[PBEsol] SrPd₂Ga (10-10) surface [P6₃/mmc, #194], film 3.8 angstroms in thickness: density of states within about 0.2 eV of the Fermi level = 0.553 states/eV per atom
[HSE06] V₄Ni₂P₃, (010) thin film, ~10 Å thick ({10-10} of the parent hexagonal lattice), outermost V replaced by Ta: density of states within about 0.2 eV of the Fermi level = 0.459 states/eV per atom
[r²SCAN] TiTaWAl (1 1 0) surface [P4mm, #99], film 9.2 angstroms in thickness: density of states within about 0.2 eV of the Fermi level = 0.699 states/eV per atom
[optB88-vdW] VWRu [P4/nmm]: density of states within about 0.2 eV of the Fermi level = 0.725 states/eV per atom
[PBEsol] Ta₃MnRu₂, (110) thin film, t ≈ 9 Å, outermost Mn atoms replaced with V: density of states within about 0.2 eV of the Fermi level = 1.060 states/eV per atom, spin polarisation near the Fermi level = -6.38 %, largest spin moment on one atom = 0.378 μB
[LDA] TiSTe [P2/m, #10], 2D sheet, layer count 1: density of states within about 0.2 eV of the Fermi level = 0.290 states/eV per atom
[TASK] CrAl (1 1 0) surface [Imma, #74], film 6.1 angstroms in thickness (remark: doubtful): density of states within about 0.2 eV of the Fermi level = 0.462 states/eV per atom, spin polarisation near the Fermi level = 4.99 %, largest spin moment on one atom = 3.880 μB
[PBEsol] Zr₃Fe₂Cu, (110) thin film, thickness t ≈ 9 Å: density of states within about 0.2 eV of the Fermi level = 0.856 states/eV per atom
[r²SCAN+D3(BJ)] Sc2PdSi2 [P4/mbm]: density of states within about 0.2 eV of the Fermi level = 0.506 states/eV per atom
[HSE06] CoPtCu₄ (10-10) surface [P-3m1, #164], film 9.0 angstroms in thickness: density of states within about 0.2 eV of the Fermi level = 0.265 states/eV per atom, spin polarisation near the Fermi level = -3.82 %, largest spin moment on one atom = 2.170 μB
[r²SCAN] Ba₂Rh (0 0 1) surface [P4₂/mnm, #136], film 11.4 angstroms in thickness: density of states within about 0.2 eV of the Fermi level = 0.946 states/eV per atom
[r²SCAN] Ir₃ZnGa₂ (1 1 0) surface [P4/mmm, #123], film 8.5 angstroms in thickness: density of states within about 0.2 eV of the Fermi level = 0.471 states/eV per atom
[PBEsol] LaCo₂As₂ [I4/mmm, #139]: density of states within about 0.2 eV of the Fermi level = 0.542 states/eV per atom, spin polarisation near the Fermi level = -0.88 %, largest spin moment on one atom = 0.789 μB
[HSE06] CV2 [Pbcn], (001) surface, 5.0 Å film: density of states within about 0.2 eV of the Fermi level = 0.245 states/eV per atom
[HSE06] Nb3C2 [R-3c], (0001) surface, 12.5 Å film: density of states within about 0.2 eV of the Fermi level = 0.329 states/eV per atom
[r²SCAN] Hf₄C₂SbAs [P-6m2, #187]: density of states within about 0.2 eV of the Fermi level = 0.481 states/eV per atom
[r²SCAN] Hf3Pt2PdZnIn2, (010) film, about 13 Å thick ({10-10} on the underlying hexagonal axes): density of states within about 0.2 eV of the Fermi level = 0.609 states/eV per atom
[r²SCAN+SOC] CsCuF₃ (1 0 0) surface [I4/mcm, #140], film 9.7 angstroms in thickness (remark: doubtful): density of states within about 0.2 eV of the Fermi level = 0.232 states/eV per atom
[AM05] Fe (0001) surface [R-3m, #166], film 13.5 angstroms in thickness: density of states within about 0.2 eV of the Fermi level = 1.370 states/eV per atom
[r²SCAN] TaNb₅Mo₆ (0 0 1) surface [Immm, #71], film 6.8 angstroms in thickness: density of states within about 0.2 eV of the Fermi level = 1.108 states/eV per atom
[mBEEF] CeAu₄Zn₂ (1 0 0) surface [I4/mmm, #139], film 3.5 angstroms in thickness: density of states within about 0.2 eV of the Fermi level = 0.760 states/eV per atom, spin polarisation near the Fermi level = 60.09 %, largest spin moment on one atom = 1.224 μB
[r²SCAN+SOC] MgScAu₂ (1 1 0) surface [Fm-3m, #225], film 9.3 angstroms in thickness: density of states within about 0.2 eV of the Fermi level = 0.565 states/eV per atom
[r²SCAN] Sc₂CoAs (0 1 0) surface [Amm2, #38], film 10.7 angstroms in thickness: density of states within about 0.2 eV of the Fermi level = 0.476 states/eV per atom, spin polarisation near the Fermi level = -39.53 %, largest spin moment on one atom = 1.835 μB
[PBEsol] Ag₂CuInSe₄ [I-42m, #121]: density of states within about 0.2 eV of the Fermi level = 0.478 states/eV per atom, shear modulus (Hill average) = 10.06 GPa, Young's modulus (Hill average) = 28.43 GPa, elastic constant C11 = 91.27 GPa, elastic constant C12 = 88.50 GPa, elastic constant C13 = 28.08 GPa